{"compound": "Li2 O12 P4 Pd1", "space_group": "P-1", "method": "DFT-r2SCAN", "Pd 4d orbital occupancy per atom": 8.5, "occupied Pd 4d band centre relative to the VBM [eV]": -1.12, "P 3p orbital occupancy per atom": 1.1, "occupied P 3p band centre relative to the VBM [eV]": -6.63, "O 2p orbital occupancy per atom": 4.9, "occupied O 2p band centre relative to the VBM [eV]": -3.98}
{"compound": "As1 Ba1 Ca1 F1", "space_group": "P4/nmm", "method": "r2SCAN+rVV10", "Ba 5p orbital occupancy per atom": 6.0, "occupied Ba 5p band centre relative to the VBM [eV]": -12.66, "As 4s orbital occupancy per atom": 1.8, "occupied As 4s band centre relative to the VBM [eV]": -8.74, "As 4p orbital occupancy per atom": 4.9, "occupied As 4p band centre relative to the VBM [eV]": -0.60}
{"compound": "ZrNi9Sn2 intermetallic", "space_group": "P4/mmm", "method": "DFT-r2SCAN", "rigidity modulus [GPa]": 88.0, "E [GPa]": 228, "Poisson coefficient": 0.30, "D_calc [g/cm3]": 9.39, "inverse volume compressibility [GPa]": 187, "universal anisotropy index (5G_V/G_R + K_V/K_R − 6)": 0.39}
{"compound": "Ti2NbPd intermetallic", "space_group": "P4/mmm", "method": "DFT-r2SCAN", "density of states at the Fermi level [per eV per atom]": 0.78}
{"compound": "Ag3 C2 O8", "space_group": "P21/c", "method": "DFT-r2SCAN", "energy above hull (E_hull) [meV atom⁻¹]": 55, "atomization energy per atom [eV per atom]": 4.28, "D_calc [g/cm3]": 4.57}
{"compound": "CaIr2", "space_group": "P63/mmc", "method": "DFT-r2SCAN", "bulk elastic modulus [GPa]": 184}
{"compound": "Sr3CaMn2FeO10", "space_group": "I4mm", "method": "r2SCAN+U", "orbital-resolved DOS at E_F for Sr 4d (eV⁻¹ per Sr atom)": 0.004, "orbital-resolved DOS at E_F for Ca 3d (eV⁻¹ per Ca atom)": 0.001, "orbital-resolved DOS at E_F for Mn 3d (eV⁻¹ per Mn atom)": 0.13, "orbital-resolved DOS at E_F for Fe 3d (eV⁻¹ per Fe atom)": 0.24, "orbital-resolved DOS at E_F for O 2p (eV⁻¹ per O atom)": 0.098}
{"compound": "Be1 F12 Sb2", "space_group": "P1", "method": "r2SCAN+rVV10", "ΔH_f [eV per atom]": -2.66}
{"compound": "strontium calcium phosphide SrCaP2", "space_group": "P-62m", "method": "r2SCAN+rVV10", "density of states effective mass for electrons [m0]": 0.73, "electron effective density of states (Nc) at room temperature [per cm³]": 1.6e+19, "gap to the next-higher conduction band [eV]": 0.06, "hole effective mass [m0]": 0.60, "effective hole mass for density of states calculations [m0]": 0.95, "effective density of states in the valence band at room temperature [per cm³]": 2.3e+19}
{"compound": "Y5RhZn4 intermetallic", "space_group": "P4/mmm", "method": "DFT-r2SCAN", "elastic constant C11 [GPa]": 111, "elastic constant C12 [GPa]": 58.2, "elastic constant C13 [GPa]": 53.3, "elastic constant C33 [GPa]": 102, "elastic constant C44 [GPa]": 41.5, "elastic constant C66 [GPa]": 47.6}
{"compound": "lead indium bromide PbIn2Br6", "space_group": "R3", "method": "r2SCAN shifted to the HSE06 gap+SOC", "ordinary index n_o at 589 nm (E ⊥ c)": 2.29, "index of refraction for c-polarized light (589 nm)": 2.26}
{"compound": "Pd8SnTe2", "space_group": "C2/m", "method": "DFT-r2SCAN", "density of states at the Fermi level [per eV per atom]": 0.36}
{"compound": "Ca3Cu3(AsO4)4", "space_group": "C2", "method": "r2SCAN shifted to the HSE06 gap", "direct absorption onset at α = 1 μm⁻¹ [eV]": 3.92, "theoretical absorption edge offset above E_g [eV]": 0.14, "direct absorption onset at α = 10 μm⁻¹ [eV]": 4.09, "α_dir(589 nm) [per μm]": 0.00, "limiting efficiency of a 0.5-micrometre-thick solar cell based on the direct absorption spectrum [%]": 0.1}
{"compound": "Ta2MnRu intermetallic", "space_group": "P4/mmm", "method": "DFT-r2SCAN", "interband imaginary permittivity ε″ at 0.5 eV": 53, "interband imaginary permittivity ε″ at 0.75 eV": 28, "interband imaginary permittivity ε″ at 1 eV": 18, "interband imaginary permittivity ε″ at 1.25 eV": 17, "interband imaginary permittivity ε″ at 1.5 eV": 19, "interband imaginary permittivity ε″ at 2 eV": 27}
{"compound": "ZrVNi intermetallic", "space_group": "Amm2", "method": "DFT-r2SCAN", "ΔH_f [eV per atom]": -0.23}
{"compound": "calcium molybdenum nitride Ca5Mo2N7", "space_group": "P-1", "method": "DFT-r2SCAN", "conduction-band effective mass at 18° to the b direction [m0]": 1.5, "effective electron mass at 15° to the a direction [m0]": 2.2, "electron mass 8° off the ab-plane normal [m0]": 10}
{"compound": "Cr3Al intermetallic", "space_group": "Pm-3n", "method": "DFT-r2SCAN", "interband imaginary permittivity ε″ at 3 eV": 19, "interband imaginary permittivity ε″ at 5 eV": 9.7}
{"compound": "La4Au3Sn intermetallic", "space_group": "Pmm2", "method": "DFT-r2SCAN", "orbital-resolved DOS at E_F for La 5d (eV⁻¹ per La atom)": 1.08, "orbital-resolved DOS at E_F for La 4f (eV⁻¹ per La atom)": 0.11, "orbital-resolved DOS at E_F for Au 5d (eV⁻¹ per Au atom)": 0.067, "orbital-resolved DOS at E_F for Sn 5s (eV⁻¹ per Sn atom)": 0.025, "orbital-resolved DOS at E_F for Sn 5p (eV⁻¹ per Sn atom)": 0.44}
{"compound": "C10H12Cl4MnN2", "space_group": "P-1", "method": "r2SCAN+rVV10", "saturation magnetization [T]": 0.16}
{"compound": "MoSi2-type OsAl2", "method": "DFT-r2SCAN", "bulk elastic modulus [GPa]": 206}
{"compound": "cesium protactinium zirconium telluride Cs3Pa3ZrTe8", "space_group": "R-3m", "method": "r2SCAN+rVV10", "net magnetization [Bohr magnetons per atom]": 0.00}
{"compound": "C4H4CdN4O6", "space_group": "P21/c", "method": "r2SCAN+rVV10", "elastic constant C44 [GPa]": 3.4, "elastic constant C55 [GPa]": 14.7, "elastic constant C66 [GPa]": 3.7, "elastic constant C15 [GPa]": -4.2, "elastic constant C25 [GPa]": 0.9, "elastic constant C35 [GPa]": -10.3}
{"compound": "potassium barium cobalt hydride KBaCoH6", "space_group": "F-43m", "method": "DFT-r2SCAN", "energy above hull (E_hull) [meV atom⁻¹]": 0.0, "atomization energy per atom [eV per atom]": 2.88, "D_calc [g/cm3]": 3.36}
{"compound": "strontia", "space_group": "P63/mmc", "method": "DFT-r2SCAN", "average Bader volume per Sr atom [Å³]": 17.3, "average Bader volume per O atom [Å³]": 16.6}